Calculated properties

an additional Br atom in a-WN (in one cell, at the most stable site, with nearby atoms W 2.62, W 2.65, N 2.77, N 2.97, W 2.99, W 3.03, W 3.06, W 3.10, W 3.26, W 3.27 Å away) was studied in r2SCAN meta-GGA (remark: a most stable site has a host atom moved to another place, and a lower one may have been missed; a learned potential made the glass), where its Bader charge of Br equals -0.56 e, its rough partial volume of Br equals 10.9 Å³ and its largest displacement of a host atom (one of N) equals 2.23 Å. Within HISS, a V_O–S complex near the Al<sub>2</sub>O<sub>3</sub>/GaN(0001) interface (0.8 Å inside the a-Al<sub>2</sub>O<sub>3</sub> layer, measured from interface 1 with the Ga-face (0001) of GaN) (remark: one site in one model; a metastable level in HSE06; the same calculation in HSE06 missed its lab check) is found to have a transition level above valence band of GaN (+1/0) of 0.44 eV. Within ωB97X-D3(BJ), the reactant complex of the gas-phase protolysis Ti(CH3)Cl3 + HN(CH3)2 → Ti(N(CH3)2)Cl3 + CH4 (singlet) is found to have a H-C distance (bond that the reaction forms) of 2.89 Å and a H-C Mayer bond order (bond that the reaction forms) of 0.00. Within rev-vdW-DF2, the reaction CH3C(CH3)CH3* → CH3C(CH2)CH3* + H* on Si-terminated tetragonal WSi2(112) precovered with 14.5 Si per nm² (1.24 nm² cell) (remark: the layer rearranges into a lower form than its reference; the search may have missed a lower arrangement of the layer) is found to have a C-H distance in the transition state (breaking bond) of 1.85 Å, a magnitude of the transition state's imaginary frequency (rigid slab) of 586 cm-1, a net Bader charge on the adsorbate in the transition state of -0.70 e and a zero-point correction to the forward barrier of -0.17 eV. Within r2SCAN meta-GGA, Ag in hcp Ru at the symmetric tilt grain boundary with boundary plane (11-23) and rotation axis [1-100] (solute swapped for a Ru atom 1.2 Å from the plane of the boundary, one per 0.83 nm² of boundary area) (remark: this method missed its lab check) is found to have a segregation energy from a substitutional site in bulk Ru (negative if bound) of -0.58 eV. an extra Ir atom in amorphous TiSi2O6 (charge -1, Fermi level at mid-gap, mean over cells' lowest sites) was studied in r²SCAN+rVV10 on r²SCAN geometries (remark: not checked against measurements; a learned potential made the glass; the glass settled further in some cells), where its solution energy (against bulk Ir) equals 4.56 eV and its solution energy (against a free Ir atom) equals -3.01 eV. Within LAK on r²SCAN geometries, an O atom (bonded to 2 In and 2 Zn; 2.98 Å from the defect) at an O vacancy with one H 2.2 Å away (charge -1; as H on metal; the missing O was bonded to 1 In, 1 Ga and 1 Zn; the metals nearest to the vacant site are In at 1.6 Å, Ga at 1.7 Å, Zn at 2.5 Å, Zn at 2.7 Å and Ga at 3.7 Å) in am-InGaZnO<sub>4</sub> (remark: such values missed their lab check; a learned potential made the glass; metals trap two of the electrons, and in HSE06 such forms are almost never as stable as charge +1; the sign means little, as η is near 1) is found to have a quadrupole coupling C_Q of ¹⁷O of 1.02 MHz. A C atom (bonded to 2 F and 2 C; one of 4 alike) of intact adsorbed octafluorocyclobutane on bare monoclinic ZrO2(-111) (coverage 0.75 per nm²) was studied in r²SCAN ΔSCF on r²SCAN+rVV10 geometries (remark: not checked against measurements), where its core-level C 1s binding-energy shift (relative to C bonded to 2 F and 2 C in gaseous C4F8) equals -0.40 eV, its initial-state part of the C 1s shift (relative to C bonded to 2 F and 2 C in gaseous C4F8) equals 0.53 eV and its final-state (screening) part of the C 1s shift (relative to C bonded to 2 F and 2 C in gaseous C4F8) equals -0.93 eV. The reaction O-H* + SiH2(NEt2)2 → O-SiH2(NEt2)* + HNEt2 (first ligand exchange) on α-Al<sub>2</sub>O<sub>3</sub>(0001) after chlorination, bearing 5.1 terminal Cl and 5.1 bridging OH per nm² (surface cell area 1.37 nm²) was studied in HSE06-D3(BJ)//r²SCAN+rVV10 (remark: not checked against measurements), where its adsorption energy before reaction (negative if bound) equals -0.61 eV, its reaction energy (from the separated reactants to the separated products) equals 0.26 eV, its reaction energy (from the separated reactants to the separated products, at the best site found) equals -0.52 eV, its reaction energy (from the separated reactants to the adsorbed products, before desorption) equals -0.10 eV and its desorption energy of the gaseous product equals 0.36 eV. Within DD-PBE0 on HSE06 geometries, the Li-N pair (Li<sub>Mg</sub>–N<sub>O</sub>) in magnesia (Fm-3m) (charge +1, spin 1/2, about C1 symmetry, nucleus: O with 1 N at 1.44 Å, 1 Li at 1.92 Å and 3 Mg at 1.99 to 2.28 Å, 1.44 Å from the atom with the most spin) (remark: this charge is never the stable one) is found to have an isotropic ¹⁷O hyperfine coupling a of -17.4 MHz, an axial ¹⁷O hyperfine coupling b (A∥ = a + 2b) of -26.1 MHz, a quadrupole coupling eQVzz/h of ¹⁷O of -13.6 MHz and a net spin on the atom (in its Voronoi cell) of 0.133 electrons. Within r2SCAN meta-GGA, an O atom (bonded to 2 In and 1 Ga; 2.45 Å from the defect) (the higher in coupling of 2 such) at interstitial H (charge -1; as H on metal; nearest metals Ga at 1.6 Å, In at 2.1 Å, Ga at 3.0 Å, Ga at 3.1 Å and Ga at 3.4 Å) in a-In-Ga-O (cation ratio In:Ga = 2:1) (remark: such values missed their lab check; a learned potential made the glass; usually not the lowest form at this charge) is found to have a quadrupole coupling C_Q of ¹⁷O of 5.49 MHz and a field-gradient asymmetry η of 0.67. A Ge monovacancy in α-quartz germanium oxide (P3<sub>1</sub>21) (spin-polarized, total moment 0 μB at charge state 0 and 1 μB at charge state -1, not the lowest-energy structure but a metastable one at charge state -1) was studied in HISS (remark: one charge is never the lowest (negative U); from an extrapolated curve; such barriers missed their lab check, and real ones can be far lower), where its Marcus capture barrier (electron capture at charge 0) equals 0.16 eV and its Marcus capture barrier (hole capture at charge -1) equals 2.07 eV.